crystal; space group; case; method; remark; result; experimental value
Fe2B; Pnnm; -; PBE; -; enthalpy of formation -0.05 eV atom⁻¹; Fe2B (I4/mcm): formation enthalpy = -71.13 kJ/mol (298 K)
lithium strontium chromium oxide (Li2SrCrO4); I-42m, tetragonal; -; r2SCAN+U; -; "maximum atomic magnetic moment μ_max 1.54 μ_B; μ_0M 0.00 T; energy gain of the FM state over the most stable alternative spin configuration -2 meV per magnetic atom"; -
potassium fluoride (K35F39); P2/m, monoclinic; temperature: 300; self-consistent phonons (a learned potential corrected by r2SCAN+rVV10, on DFT's structure as the potential relaxed it when warm); -; "lowest static phonon frequency in the supercell at 300 K (SCPH, r2SCAN-corrected potential) 18 1/cm; static frequency of the softest cell-doubling mode at 300 K (SCPH, r2SCAN-corrected potential) 60 1/cm; lowest static optical phonon frequency at Γ (SCPH, r²SCAN-corrected potential, 300 K) 18 1/cm; anharmonicity score σ^A with quantum zero-point fluctuations at 300 K from SCPH using an r2SCAN-corrected machine-learned potential 0.65; mean atomic volume at 300 K by SCPH with an r²SCAN-corrected machine-learned force field 19.99 Å^3/atom; vibrational free energy at 300 K from SCPH with an r2SCAN-corrected potential -18.6 meV/atom"; -
strontium chromium selenide (Sr4CrSe5); P21/m, monoclinic; -; r2SCAN+rVV10; -; enthalpy of formation -1.99 eV atom⁻¹; -
uranium zirconium carbide (U5ZrC3); P3m1, trigonal; -; r2SCAN; the magnetic order is undecided; "maximum atomic magnetic moment μ_max 0.42 μ_B; μ_0M 0.00 T; magnitude of the spin polarization at the Fermi level 0.0 %; energy gain of the FM state over the most stable alternative spin configuration -0.8 meV per magnetic atom"; -
KCuThTe3; Cmcm; -; r2SCAN+rVV10; -; "mass per unit volume 6.09 g/cc; energy above the lowest-energy combination of other phases -16 meV/atom; atomisation energy per atom 4.30 eV atom⁻¹"; -
intermetallic TaOs; Pnma, orthorhombic; -; PBE; -; "mass per unit volume 18.70 g/cc; energy above the lowest-energy combination of other phases 83 meV/atom; atomisation energy per atom 8.46 eV atom⁻¹; N(E_F) 0.79 per eV per atom"; -
PaCI; Pmmn, orthorhombic; -; HSE06; -; computed smallest valence-to-conduction band separation at the same k-point 2.20 eV; -
RuBe2; P-62m; -; PBE; -; net spin moment 0.00 μB/atom; -
rubidium strontium calcium chloride (RbSrCaCl5); Ima2, orthorhombic; -; r2SCAN+rVV10; -; V/N 26.7 Å^3/atom; -
SrLa2Si2O8; R-3m, rhombohedral; -; r2SCAN; -; enthalpy of formation -3.45 eV atom⁻¹; -
tetrapalladium sulfide; P-421c, tetragonal; -; r2SCAN; -; net spin moment 0.00 μB/atom; -
Ni4O5; I4/m; double counting: following, kelvin: 600; PBEsol+DMFT at 600 K; -; share of the density of states projected onto magnetic ions at the poorer gap edge in dynamical mean-field theory (0 if there is no gap or a wide band sets it) 0.0 %; -
LiTiP2S6; P312, trigonal; -; r2SCAN+rVV10; -; net spin moment 0.00 μB/atom; -
MoBi2; I4/mcm; -; r2SCAN; -; "mass per unit volume 12.01 g/cc; energy above the lowest-energy combination of other phases 429 meV/atom; atomisation energy per atom 2.97 eV atom⁻¹; N(E_F) 0.72 per eV per atom"; -
Sc2Ti2As3; I213; -; r2SCAN; -; enthalpy of formation -1.15 eV atom⁻¹; -
satterlyite (Fe2(PO4)(OH)); -; -; r2SCAN+U; -; V/N 10.5 Å^3/atom; -
RbHgBr3; P4/mmm; -; r2SCAN+rVV10; -; enthalpy of formation -1.14 eV atom⁻¹; -
VO(PO4); P4/n; -; r2SCAN+U; -; computed band gap 2.40 eV; -
rubidium vanadium bromide (Rb2VBr4); I4/mmm, tetragonal; -; r2SCAN+U+rVV10; -; V/N 33.1 Å^3/atom; -
CrBe3; Pm-3m; -; r2SCAN; -; "mass per unit volume 3.77 g/cc; energy above the lowest-energy combination of other phases 134 meV/atom; atomisation energy per atom 3.80 eV atom⁻¹; N(E_F) 0.23 per eV per atom"; -
lithium scandium sulfide (LiScS2); Pmmn, orthorhombic; -; r2SCANh; -; V/N 18.0 Å^3/atom; -
lithium iron arsenide (LiFe3As2); P4mm, tetragonal; -; r2SCAN; -; "mass per unit volume 6.54 g/cc; atomisation energy per atom 3.78 eV atom⁻¹; N(E_F) 0.405 per eV per atom"; -
thallium cadmium vanadium oxide (TlCdVO4); Cc, monoclinic; -; PBEsol; -; net spin moment 0.00 μB/atom; -
silver zirconium telluride (Ag2ZrTe3); C2/m, monoclinic; -; r2SCAN+rVV10; -; net spin moment 0.00 μB/atom; -
intermetallic WMnGa4; P6422, hexagonal; -; r2SCAN; -; computed band gap 0.00 eV; -
LiCuF4; P21/c; -; r2SCAN+rVV10; -; net spin moment 0.00 μB/atom; -
cesium lanthanum copper selenide (CsLa2CuSe4); Cmcm, orthorhombic; -; HSE06; -; computed band gap 1.79 eV; -
rhombohedral divanadium trioxide; -; -; r2SCAN; -; "maximum atomic magnetic moment μ_max 1.42 μ_B; μ_0M 0.00 T; magnitude of the spin polarization at the Fermi level 0.0 %; energy gain of the FM state over the most stable alternative spin configuration -14.9 meV per magnetic atom"; ordered moment = 1.2 μB (for V)
lithium scandium molybdenum oxide (LiScMo3O8); P3m1, trigonal; -; r2SCAN; -; computed smallest valence-to-conduction band separation at the same k-point 1.50 eV; -
sodium tantalum niobium oxide (Na2TaNbO6); R3, rhombohedral; start: r²SCAN; G0W0 from r2SCAN; -; "lowest direct r2SCAN+G0W0 bandgap 6.57 eV; r2SCAN-based G0W0 direct–fundamental gap difference 0.00 eV"; -
GdMg3; Pm-3m; -; PBE; -; bulk elastic modulus 38 GPa; -